DFT (PBEsol) run on trigonal Al2B2N2AsP [#156], 1/1 superlattice finished: mean electron effective mass = 0.27 electron masses
DFT (PBEsol) run on aluminum nitride finished: mean electron effective mass = 0.29 electron masses
DFT (PBEsol) run on tetragonal SrZnF4 [#123] finished: mean electron effective mass = 0.48 electron masses
DFT (PBEsol) run on orthorhombic PbTiN2 [#46] (remark: doubtful: the k-points may have missed a band edge, or a crossing of bands) finished: mean electron effective mass = 0.45 electron masses
r2SCAN meta-GGA run on cubic BaTiO3 [Pm-3m] finished: mean electron effective mass = 0.64 electron masses [measured: BaTiO3 (phase not stated): electron mass = 10 m_e (smallest effective mass, slightly oxygen-deficient)]
DFT (PBEsol) run on Al2AsP [P3m1], 4 + 4 superlattice finished: mean electron effective mass = 0.37 electron masses
BLYP run on tetragonal ordered Cd0.5Mg0.5O [#115] finished: mean electron effective mass = 0.24 electron masses
GLLB-SC run on tetragonal Cd4S2TeSe [#121] finished: mean electron effective mass = 0.12 electron masses
rev-vdW-DF2 run on monoclinic SnGe3S2Te2 [#6] (remark: doubtful) finished: mean electron effective mass = 0.28 electron masses
DFT-LDA run on Ba2TeSe [P4/nmm], 4 + 4 superlattice (remark: doubtful) finished: mean electron effective mass = 0.36 electron masses
DFT (PBEsol) run on tetragonal AlGaPAs [#115], 4/4 superlattice finished: mean electron effective mass = 0.32 electron masses
DFT (PBEsol) run on monoclinic ZrSnS3Te [#4], 4/4 superlattice finished: mean electron effective mass = 0.95 electron masses
revPBE run on tetragonal ordered Al0.5Ga0.5P [#115], 1/1 superlattice finished: mean electron effective mass = 0.42 electron masses
PBEsol+D3(BJ) run on trigonal MgSn2I3Br3 [#157], 1/1 superlattice finished: mean electron effective mass = 0.29 electron masses
DFT (PBE) run on MgZnCd2O4 [P-4m2], 1 + 1 superlattice finished: mean electron effective mass = 0.13 electron masses
WC run on monoclinic ScAlIn2N4 [#10], 1/1 superlattice finished: mean electron effective mass = 0.14 electron masses
DFT-LDA run on trigonal H2Cd2O2BrCl [#156], 2/2 superlattice finished: mean electron effective mass = 0.26 electron masses
DFT (PBEsol) run on InGaAlAs3 [Pc], 2 + 2 superlattice finished: mean electron effective mass = 0.03 electron masses
DFT (PBEsol) run on hexagonal ordered Al0.5Ga0.5N [#187], 1/1 superlattice finished: mean electron effective mass = 0.21 electron masses
DFT-LDA run on rhombohedral B4AsPSb2 [#160], 1/1 superlattice finished: mean electron effective mass = 0.32 electron masses
DFT (PBE) run on monoclinic Sc2AlGaN4 [#8], 1/1 superlattice finished: mean electron effective mass = 0.40 electron masses
r2SCAN meta-GGA run on monoclinic Sn4TeSeS6 [#5], 1/1 superlattice finished: mean electron effective mass = 0.35 electron masses
DFT (PBE) run on triclinic Sc2TaNbO8 [#2], 2/2 superlattice (remark: doubtful) finished: mean electron effective mass = 2.14 electron masses
DFT (PBE) run on CdZnS2 [P3m1] finished: mean electron effective mass = 0.15 electron masses